First-principles data

Ge1 Rb1 Rh1 (P4/nmm) | r²SCAN | net magnetic moment: 0.0 μB per atom
(110) Mg1 Ni1 Pr4 surface (F-43m), no spin | r²SCAN | surface energy: 1.0 J/m²
Ir2 Rh1 S4 (C2/m) | r²SCAN | density: 9.08 g/cm³ | energy above competing phases: 19 meV/atom | cohesive energy: 4.99 eV/atom | states at Fermi level: 0.20 per eV per atom
Al1 Ga5 Ta2 (P21) | r2SCAN+rVV10 | net magnetic moment: 0.0 μB per atom
(01-18) Sb8 Te3 surface (R-3m) | r2SCAN+D4 | work function: 4.2 eV
H3 K1 S1 Si1 (P21/c) | HSE06 | volume: 21 Å³ per atom
I9 In4 K3 Na2 (I4/mmm), In vacancy | the study of a defect (r2SCAN+rVV10, against HSE06's band edges, with one trapped carrier's self-interaction removed) | defect's formation energy in mid-gap, under the growth that favours it: -0.35 eV
(100) Al2 Cu3 Sr1 surface (Pnma) | the study of adsorption in HSE06+D4 (starting from r2SCAN's structures) | adsorption energy of H by HSE06+D4: -0.78 eV | adsorption energy of N by HSE06+D4: -0.87 eV | adsorption energy of H less that of N by HSE06+D4: 0.08 eV
Cs2WS4 (cesium tetrathiotungstate) (Pnma) | HSE06+D3 | computed least direct gap: 3.01 eV | computed band gap with spin-orbit coupling: 3.01 eV | density: 4.30 g/cm³ | energy above competing phases: -50 meV/atom
Ga10 Mg3 P16 Sn3 (P-43n) | r²SCAN | volume: 22 Å³ per atom
Nb3MnSb2 (P21/m) | r²SCAN | density: 8.15 g/cm³ | cohesive energy: 4.82 eV/atom | states at Fermi level: 0.525 per eV per atom
Ag2Pt3TiSe6 (P-3m1) | r2SCAN+rVV10 | net magnetic moment: 0.0 μB per atom
Al8 C3 N4 (R3m) | r²SCAN | bulk modulus: 187 GPa
perovskite yttrium orthoferrite | r2SCAN+U | computed band gap: 2.7 eV [lab value: band gap = 2.6 eV (n-type electrode)]
Ag1 Mg1 P1 S4 (Pna21) | HSE06 | computed band gap: 3.4 eV
Sc2AlN3 (C2/m) | r²SCAN | bulk modulus: 182 GPa
Ta3Au4 (I4/mmm) | r²SCAN | bulk modulus: 198 GPa
(001) Cd2 In1 Mg5 Se8 Tl1 surface (P2/m) | r²SCAN | surface energy: 0.2 J/m²
As4 Na8 Ti1 (Fd-3m) | HSE06 | computed least direct gap: 1.77 eV | computed band gap with spin-orbit coupling: 1.72 eV
Co8 Ni1 Ta3 (P4/mmm) | r²SCAN | computed band gap: 0.0 eV
spinel magnesium orthosilicate | DD-RSH-CAM | computed band gap: 9.2 eV [lab value: Mg2SiO4 (forsterite, Pnma): band gap = 8.4 eV (single crystal)]
CsGaSe2-mC64 | HSE06 | computed least direct gap: 2.88 eV | computed band gap with spin-orbit coupling: 2.81 eV
Br1 I4 K1 Sn2 (Cmcm) | r2SCANh | volume: 46 Å³ per atom
ZrTiGeSi3 (C2) | PBEsol | volume: 15 Å³ per atom